## ScTiIrCo (space group F-43m), Hf atom occupying a Ti lattice site, 1 of 8 replaced
r2SCAN meta-GGA results
DOS near EF (about ±0.4 eV): 0.411 states/eV per atom
electron spin polarization in an energy window around EF: 57.56 %
net magnetic moment of the simulation cell (spin only): 7.974 Bohr magnetons
max. atomic spin moment ms: 1.529 Bohr magnetons

## Zr₃TiAs₄ (space group P3m1), neutral vacant As site (site 1 of 4), calculated in a cell of 32 atoms
HSE06 hybrid DFT results
DOS near EF (about ±0.4 eV): 0.371 states/eV per atom

## Ta₂Nb₂Ir (space group Fmmm)
r²SCAN+rVV10+SOC results
DOS near EF (about ±0.4 eV): 0.648 states/eV per atom

## SrAl (space group Cmcm), neutral vacant Sr site, calculated in a cell of 32 atoms
optB88-vdW results
DOS near EF (about ±0.4 eV): 0.718 states/eV per atom